DFT results

conversion of adsorbed RuF<sub>2</sub> and adsorbed hydrogen into adsorbed RuF and adsorbed HF on Ru(0001) by r2SCAN+rVV10//rev-vdW-DF2 (remark: the same calculation in rev-vdW-DF2 missed its lab check; a lower path, on which other bonds change too, may exist) => activation barrier from the separately adsorbed reactants 1.31 eV
conversion of adsorbed MoO(OH)I<sub>2</sub> and adsorbed hydrogen into adsorbed MoOI<sub>2</sub> and adsorbed H<sub>2</sub>O on Mo(321) by r2SCAN+rVV10//rev-vdW-DF2 (remark: the same calculation in rev-vdW-DF2 missed its lab check; a bond is so stretched that an adsorbate may be little more than its pieces; the path may rise further; the barrier may be far too high, as the path may not begin at the reactant's lowest pose; only an estimate, as no saddle converged) => activation barrier from the separately adsorbed reactants 2.09 eV
reaction Ir(MeCp)(chd)* + O* → Ir(MeCp)* + cyclo[CH(O)CHCH2CH2CHCH]* on Ir(211), chd: 1,3-cyclohexadiene by r2SCAN+rVV10//rev-vdW-DF2 (remark: the same calculation in rev-vdW-DF2 missed its lab check; a much lower path may exist; only an estimate, as no saddle converged) => activation barrier from the separately adsorbed reactants 2.95 eV
reaction Rh(acac)3* + H* → Rh(acac)2* + Hacac* on Rh(111), Hacac: acetylacetone (enol), acac: acetylacetonate by RPBE//rev-vdW-DF2 (remark: only an estimate, as no saddle converged) => activation barrier from the separately adsorbed reactants 1.60 eV